Computed values

| Formula | Case | Functional | Result |
|---|---|---|---|
| calcium–rhodium neutral-atom pair in isolation | best candidate found for the electronic ground state | scalar-relativistic r²SCAN | highest occupied orbital eigenvalue εH at 0.6 Å -2.13 eV; highest occupied orbital eigenvalue εH at 0.7 Å -3.17 eV; highest occupied orbital eigenvalue εH at 0.8 Å -3.38 eV; highest occupied orbital eigenvalue εH at 0.9 Å -3.31 eV; highest occupied orbital eigenvalue εH at 1 Å -3.27 eV; highest occupied orbital eigenvalue εH at 1.1 Å -3.18 eV |
| fluorine–calcium neutral-atom pair in isolation | best candidate found for the electronic ground state | scalar-relativistic r²SCAN | highest occupied orbital eigenvalue εH at 1.5 Å -3.06 eV; highest occupied orbital eigenvalue εH at 1.6 Å -3.21 eV |